First-principles data

- VN in P63/mmc: PBE+rVV10L (remark: doubtful: it includes the strain energy of another functional's geometry) enthalpy of formation -1.18 eV/atom; vs measured: VN (Fm-3m): formation enthalpy = -217.2 kJ/mol (298 K)
- Re1 S2 Se2 Ti1 in P3m1: GGA-PBEsol (remark: doubtful: it includes the strain energy of another functional's geometry) enthalpy of formation -0.72 eV/atom
- ZrTiMoC (zirconium titanium molybdenum carbide) in P-6m2: GGA-PBE (remark: doubtful: it includes the strain energy of another functional's geometry) enthalpy of formation -0.25 eV/atom
- Pb2SbNbO6 in P4/mmm: MACE-MPA-0 (machine-learned potential) enthalpy of formation -1.68 eV/atom